First-principles data

## sulfuryl azide fluoride (space group Cc, #9)
r²SCAN+rVV10 results
electron effective mass me* at 5° from a: 5.7 m₀
me* along b: 12 m₀
electron effective mass at 5° from c*: 25 m₀

## Hf6MoFe5 (space group Cmmm, #65)
DFT (r2SCAN) results
molybdenum site moment: 0.21 Bohr magnetons

## Ti6Sn2N (space group P-3m1, #164)
DFT (r2SCAN) results
shortest Ti–N bond length: 2.07 Å
shortest Ti–Sn bond length: 2.96 Å

## Na5BaTaP4 (space group Cc, #9)
r²SCAN+rVV10 results
principal component of the electric field gradient at the barium site: -9.97 ×10²¹ V/m²
Ba quadrupolar asymmetry parameter ηQ: 0.38
magnitude of e²qQ/h at the Ba site: 56.9 MHz
highest-frequency Ba NQR line: 29.1 MHz
principal component of the electric field gradient at the tantalum site: -5.17 ×10²¹ V/m²
Ta quadrupolar asymmetry parameter ηQ: 0.17

## Y3Ni2Zn9 (space group Immm, #71)
DFT (r2SCAN) results
yttrium 4d occupation number per atom: 2.7
occupied Y 4d band center relative to the Fermi level: -2.24 eV
nickel 3d occupation number per atom: 9.0
occupied Ni 3d band center relative to the Fermi level: -1.66 eV
zinc 3d occupation number per atom: 9.9
occupied Zn 3d band center relative to the Fermi level: -7.45 eV

## CaMgS2 (space group R-3m, #166)
DFT (r2SCAN) results
mh* (ab plane): 1.4 m₀
hole effective mass along [001]: 0.42 m₀

## ZrIr3B4 (space group P63/m, #176)
DFT (r2SCAN) results
single-crystal elastic constant C11: 427 GPa
single-crystal elastic constant C12: 146 GPa
single-crystal elastic constant C13: 233 GPa
single-crystal elastic constant C33: 419 GPa
single-crystal elastic constant C44: 112 GPa

## KSb2O4(PO4) (space group C2/c)
DFT (r2SCAN) results
me*: 0.51 m₀

## Li3BiO4 (space group P42/mnm)
DFT (r2SCAN) results
mh* (ab plane): 4.5 m₀
hole effective mass along [001]: 2.8 m₀

## YSn3S6 (space group P21/m, #11)
hybrid DFT (HSE06) results
computed band gap: 0.00 eV

## Pd5Cu6Au (space group Cmmm, #65)
DFT (r2SCAN) results
density of states at the Fermi energy including spin-orbit interaction: 0.24 per eV per atom

## NiInZrS3 (space group P-1, #2)
DFT (r2SCAN) results
magnetisation μ0M: 0.093 T
P(EF): -75 %

## elpasolite Rb2NaGdF6
DFT (r2SCAN) results
K/G: 1.87
longitudinal sound velocity vL: 3.95 km s⁻¹
sound velocity vT (shear mode): 2.21 km s⁻¹
mean sound velocity vm: 2.46 km s⁻¹
Debye temperature θD: 281 K
lower limit of lattice thermal conductivity: 0.69 W/mK

## RbBeTiS3 (space group Cmcm, #63)
DFT (r2SCAN) results
E_f: -1.46 eV/atom

## Au5Ga2Al2 (space group P-1)
DFT (r2SCAN) results
optical reflectivity R at 450 nm: 67 %
optical reflectivity R at 550 nm: 67 %
optical reflectivity R at 633 nm: 68 %
optical reflectivity R at 650 nm: 68 %

## ZrCrP (space group P4/nmm, #129)
DFT (r2SCAN) results
zirconium 4d occupation number per atom: 3.2
occupied Zr 4d band center relative to the Fermi level: -2.72 eV
chromium 3d occupation number per atom: 5.1
occupied Cr 3d band center relative to the Fermi level: -2.49 eV
phosphorus 3p occupation number per atom: 3.8
occupied P 3p band center relative to the Fermi level: -4.77 eV

## NaTl2MnBr6 (space group P-1)
r²SCAN+U+rVV10 results
effective density of states for holes at T = 300 K: 2.1e+20 per cm³
ΔE to next VB (same spin): 0.01 eV
energy separation between the spin-up and spin-down valence-band maxima: 0.07 eV

## K2LiPbBr5 (space group Cmc21)
r²SCAN+rVV10 results
energy above the hull (EAH): 9 meV/atom
atomisation energy per atom: 3.17 eV/atom
density ρ: 4.10 g/cm3
ΔEf with SOC: -1.585 eV/atom

## Ba2CuIrO6 (space group I4/mmm, #139)
DFT (r2SCAN) results
me*: 1.30 m₀

## Sc2Co3Ir (space group P63/mmc)
DFT (r2SCAN) results
critical temperature for antiferromagnetic order: 866 K
mean-field ordering temperature: 1440 K
Curie–Weiss θ: 1240 K
magnon bandwidth W: 889 meV
maximum magnon velocity: 50 km s⁻¹
lowest magnon propagation speed: 27 km s⁻¹

## Fr3(B12H12)Br (space group R-3m, #166)
DFT (r2SCAN) results
mh* (ab plane): 1.9 m₀
hole effective mass along [001]: 2.1 m₀

## Ba2Ca4Rh (space group I4/mmm, #139)
DFT (r2SCAN) results
computed band gap: 0.00 eV

## WMoC2 (space group Pmm2, #25)
DFT (r2SCAN) results
(ρλ)_max (worst transport axis): 25.1 ×10⁻¹⁶ Ω m²

## W2Te3Se (space group P-6m2, #187)
r²SCAN+rVV10 results
mh* (ab plane): 0.50 m₀
hole effective mass along [001]: 24 m₀